Simulation summary

We ran DFT-PBE on TmCo9In2 (P63/mmc) and found that its a is 4.937 Å and its lattice constant c is 15.69 Å.

When Cd4SeSTe2 (Pm) (-1.2% biaxial strain in the (001) plane) is calculated with DFT-r2SCAN, the a is 7.183 Å, the b is 4.388 Å, the lattice constant c is 7.796 Å, the D_calc is 5.514 g/cm^3, the mean distance to the closest neighbouring atom is 2.643 Å and the distance from sulfur to the closest atom in its first coordination shell is 2.539 Å.

When SrSiCO (#156) is calculated with DFT (LDA), the D(E) averaged from about 0.2 eV below to about 0.2 eV above EF is 0.926 states/eV per atom and the mean carrier speed at the Fermi energy is 1.524 10⁵ m/s.

When B2Te5 (#87) is calculated with DFT-r2SCAN, the cell volume per atom is 27.3 Å³ per atom.

We ran r²SCAN+rVV10 on MnCl2 (#164) (lattice fixed to that of TiCl2) and found that its net magnetization is 1.67 Bohr magnetons per atom.

When Li4NCl (#166) (-3% (0001) biaxial strain) is calculated with DFT-PBE, the strain energy Es is 8.528 meV/atom and the average of the two in-plane principal stresses (tension taken as positive) is -3.772 GPa.

We ran PET-OMat-S (machine-learned potential) on ZrTi3Si4 (#6) (-2% (001) biaxial strain) and found that its strain energy Es is 10.50 meV/atom and its average of the two in-plane principal stresses (tension taken as positive) is -5.453 GPa.

When RuRhAl2 (P2/m) (P4/mmm order) is calculated with DFT (LDA) (remark: doubtful: it includes the strain energy of another functional's geometry), the ΔE relative to the Pm configuration is 4.259 meV/atom.

When antifluorite Li2Te (Fm-3m) (+2.25% uniaxial strain along [001]) is calculated with DFT-PBE (remark: without LO-TO splitting), the ω_max(Γ) is 297 cm-1.

When In2Ga4P5As (#8) is calculated with DFT-PBEsol, the a is 20.62 Å, the b is 3.952 Å, the lattice constant c is 6.533 Å, the D_calc is 4.606 g/cm^3, the mean distance to the closest neighbouring atom is 2.397 Å and the conventional unit cell angle β is 90.02 degrees.

We ran DFT-PBE on WVS4 (#187) (uniaxial strain ε = -0.5% along [1-100]) and found that its D(E) averaged from about 0.2 eV below to about 0.2 eV above EF is 0.280 states/eV per atom, its spin polarisation of the electronic states near the Fermi level is -39.67 % and its maximum local spin moment is 0.799 μ_B.

We ran rev-vdW-DF2 on Hg3In2S6 (#156) (uniaxial strain ε = +3% along [11-20]) and found that its a is 4.113 Å, its lattice constant c is 18.74 Å, its D_calc is 6.071 g/cm^3, its mean distance to the closest neighbouring atom is 2.546 Å, its distance from sulfur to the closest atom in its first coordination shell is 2.478 Å and its longest S bond length in the first coordination shell is 2.773 Å.

We ran PBE+D3(BJ) on Lu2GaAlO6 (#12) and found that its conduction-band effective mass is 0.37 m0.

When AgCd2InS4 (Pmn21) is calculated with DFT-PBEsol, the calculated minimum direct band gap is 0.697 eV.

When Bi4PO4I (#12) (-1% (010) biaxial strain) is calculated with DFT-PBEsol, the longest Bi bond length in the first coordination shell is 2.410 Å and the out-of-plane strain normal to (010) is 0.662 %.

When GaAlPSb (#156) is calculated with rVV10, the wavenumber of the lowest-lying optical phonon at the Brillouin zone centre (negative if imaginary) is 54.07 cm-1.